| Formula | Space group | Functional | Result |
|---|---|---|---|
| AlBiSe | P21/m, #11 | r2SCAN+rVV10 | elastic constant (C46) -7.2 GPa |
| InPd2Pt3 | Fddd, #70 | r2SCAN | elastic constant (C11) 272 GPa; elastic constant (C12) 190 GPa; elastic constant (C13) 149 GPa; elastic constant (C22) 265 GPa; elastic constant (C23) 176 GPa; elastic constant (C33) 309 GPa |
| C8H12O2 | P-1 | r2SCAN+rVV10 | elastic constant (C45) 1.3 GPa; elastic constant (C46) -1.2 GPa; elastic constant (C56) -2.4 GPa |
| C14H11ClN2O | P-1, #2 | r2SCAN+rVV10 | elastic constant (C45) 0.4 GPa; elastic constant (C46) 0.9 GPa; elastic constant (C56) 0.6 GPa |
| C16H11NO2 | P-1, #2 | r2SCAN+rVV10 | elastic constant (C45) 11.7 GPa; elastic constant (C46) 6.9 GPa; elastic constant (C56) 5.7 GPa |
| IrO4Ru | Cmmm, #65 | r2SCAN | elastic constant (C11) 513 GPa; elastic constant (C12) 68.8 GPa; elastic constant (C13) 203 GPa; elastic constant (C22) 531 GPa; elastic constant (C23) 196 GPa; elastic constant (C33) 628 GPa |
| Ba4Ge2Te5Se3 | P1 | r2SCAN+rVV10 | elastic constant (C44) 19.5 GPa; elastic constant (C55) 17.3 GPa; elastic constant (C66) 9.7 GPa; elastic constant (C14) 0.8 GPa; elastic constant (C15) -1.1 GPa; elastic constant (C16) -1.5 GPa |
| LaP2RhRu | I-4m2, #119 | r2SCAN | elastic constant (C11) 280 GPa; elastic constant (C12) 114 GPa; elastic constant (C13) 79.7 GPa; elastic constant (C33) 144 GPa; elastic constant (C44) 25.7 GPa; elastic constant (C66) 134 GPa |
| AlTe | C2/m, #12 | r2SCAN+rVV10 | elastic constant (C46) 7.8 GPa |
| BaF12Sb2 | P-1, #2 | r2SCAN+rVV10 | elastic constant (C45) 3.0 GPa; elastic constant (C46) -2.0 GPa; elastic constant (C56) -1.8 GPa |
| La5Ni2Pd5 | C2/m, #12 | r2SCAN | elastic constant (C46) -5.7 GPa |
| pyrochlore Dy2O7Ru2 | - | r2SCAN | elastic constant (C11) 347 GPa; elastic constant (C12) 147 GPa; elastic constant (C44) 96.2 GPa |
| CrPd6Te2 | I4mm, #107 | r2SCAN | elastic constant (C11) 148 GPa; elastic constant (C12) 84.9 GPa; elastic constant (C13) 89.3 GPa; elastic constant (C33) 149 GPa; elastic constant (C44) 29.8 GPa; elastic constant (C66) 45.7 GPa |
| CuSc2Se | Cmcm, #63 | r2SCAN | elastic constant (C11) 140 GPa; elastic constant (C12) 40.8 GPa; elastic constant (C13) 87.8 GPa; elastic constant (C22) 161 GPa; elastic constant (C23) 57.5 GPa; elastic constant (C33) 134 GPa |
| C14H13N5OZn | P-1, #2 | r2SCAN+rVV10 | elastic constant (C24) -4.9 GPa; elastic constant (C25) 1.8 GPa; elastic constant (C26) 4.5 GPa; elastic constant (C34) 1.3 GPa; elastic constant (C35) -0.8 GPa; elastic constant (C36) -2.4 GPa |
| HfIrPtRh | Pmmm, #47 | r2SCAN | elastic constant (C11) 410 GPa; elastic constant (C12) 201 GPa; elastic constant (C13) 189 GPa; elastic constant (C22) 421 GPa; elastic constant (C23) 180 GPa; elastic constant (C33) 425 GPa |
| CrMn2O6Sb | P21/c, #14 | r2SCAN+U | elastic constant (C11) 310 GPa; elastic constant (C12) 152 GPa; elastic constant (C13) 112 GPa; elastic constant (C22) 350 GPa; elastic constant (C23) 117 GPa; elastic constant (C33) 326 GPa |
| In9Mg2Sr | P4/mmm, #123 | r2SCAN | elastic constant (C11) 58.8 GPa; elastic constant (C12) 31.5 GPa; elastic constant (C13) 35.3 GPa; elastic constant (C33) 57.7 GPa; elastic constant (C44) 10.3 GPa; elastic constant (C66) 16.2 GPa |
| MnSe6Ti2 | C2/m, #12 | r2SCAN+rVV10 | elastic constant (C46) 13.6 GPa |
| Ba2Ge4In3Mg | P-4m2, #115 | r2SCAN | elastic constant (C11) 66.3 GPa; elastic constant (C12) 53.0 GPa; elastic constant (C13) 28.7 GPa; elastic constant (C33) 78.6 GPa; elastic constant (C44) 26.2 GPa; elastic constant (C66) 16.7 GPa |
| GaHf4Si3 | Pmm2, #25 | r2SCAN | elastic constant (C11) 222 GPa; elastic constant (C12) 124 GPa; elastic constant (C13) 84.2 GPa; elastic constant (C22) 263 GPa; elastic constant (C23) 73.2 GPa; elastic constant (C33) 336 GPa |
| Mo4Ti2V5 | C2/m, #12 | r2SCAN | elastic constant (C44) 16.4 GPa; elastic constant (C55) 48.8 GPa; elastic constant (C66) 28.8 GPa; elastic constant (C15) -1.6 GPa; elastic constant (C25) 5.4 GPa; elastic constant (C35) 12.5 GPa |
| AgZn4 | Immm, #71 | r2SCAN | elastic constant (C11) 104 GPa; elastic constant (C12) 90.0 GPa; elastic constant (C13) 57.6 GPa; elastic constant (C22) 102 GPa; elastic constant (C23) 94.1 GPa; elastic constant (C33) 182 GPa |
| B2Cu2SSe3 | C2, #5 | r2SCAN | elastic constant (C44) 72.2 GPa; elastic constant (C55) 47.5 GPa; elastic constant (C66) 78.8 GPa; elastic constant (C15) -18.8 GPa; elastic constant (C25) 3.8 GPa; elastic constant (C35) 12.8 GPa |
| MgIrZn | Imma | r2SCAN | elastic constant (C11) 190 GPa; elastic constant (C12) 96.7 GPa; elastic constant (C13) 86.7 GPa; elastic constant (C22) 234 GPa; elastic constant (C23) 146 GPa; elastic constant (C33) 205 GPa |
| Se3Zr2 | C2/m, #12 | r2SCAN | elastic constant (C46) 14.9 GPa |
| GaMg2SrZn | I4mm, #107 | r2SCAN | elastic constant (C11) 48.4 GPa; elastic constant (C12) 39.5 GPa; elastic constant (C13) 36.9 GPa; elastic constant (C33) 55.4 GPa; elastic constant (C44) 30.0 GPa; elastic constant (C66) 28.4 GPa |
| RhSr4Zn3 | Pmm2, #25 | r2SCAN | elastic constant (C11) 58.3 GPa; elastic constant (C12) 16.7 GPa; elastic constant (C13) 23.3 GPa; elastic constant (C22) 45.5 GPa; elastic constant (C23) 25.4 GPa; elastic constant (C33) 33.2 GPa |
| TaCoRuRh | Pmmm | r2SCAN | elastic constant (C11) 369 GPa; elastic constant (C12) 230 GPa; elastic constant (C13) 226 GPa; elastic constant (C22) 320 GPa; elastic constant (C23) 156 GPa; elastic constant (C33) 382 GPa |
| GaO6Rh3 | P2/m, #10 | r2SCAN | elastic constant (C44) 52.3 GPa; elastic constant (C55) 73.0 GPa; elastic constant (C66) 60.9 GPa; elastic constant (C15) -19.7 GPa; elastic constant (C25) -8.1 GPa; elastic constant (C35) -3.6 GPa |
| AuPd4Sn3Sr2 | P-4m2, #115 | r2SCAN | elastic constant (C11) 104 GPa; elastic constant (C12) 58.5 GPa; elastic constant (C13) 84.7 GPa; elastic constant (C33) 108 GPa; elastic constant (C66) 12.5 GPa |
| O12Sc4Ti3 | P1, #1 | r2SCAN | elastic constant (C44) 87.9 GPa; elastic constant (C55) 109 GPa; elastic constant (C66) 93.9 GPa; elastic constant (C14) -6.1 GPa; elastic constant (C15) 25.1 GPa; elastic constant (C16) 12.0 GPa |